{"formula": "SnSi5", "sg": "P-3m1", "case": "on the lattice of GeSi5", "xc": "r2SCAN meta-GGA", "density of electronic states g(E) within roughly 0.4 eV on either side of the Fermi level [states/eV per atom]": 0.161}
{"formula": "Cu9Zn2Ge (copper zinc germanide)", "sg": "No. 123", "xc": "r2SCAN meta-GGA", "density of electronic states g(E) within roughly 0.4 eV on either side of the Fermi level [states/eV per atom]": 0.261}
{"formula": "Au3CuNi2Pt6Ir4", "sg": "No. 1", "case": "pressurized to 1.5 GPa", "xc": "BEEF-vdW", "density of electronic states g(E) within roughly 0.4 eV on either side of the Fermi level [states/eV per atom]": 1.235}
{"formula": "LaCuN3 (lanthanum copper nitride)", "sg": "No. 166", "case": "in the unit cell of LaCuO3", "xc": "LAK", "density of electronic states g(E) within roughly 0.4 eV on either side of the Fermi level [states/eV per atom]": 0.668}